Rb$_{2}$KAu$_{3}$Bi$_{2}$ (space group R$\bar{3}$m) by DFT-LDA => computed smallest direct gap 1.115 eV
VAu$_{3}$ (space group Pm$\bar{3}$m), moments at tetrahedral angles by GGA-PBEsol => mean NN distance 2.863 Å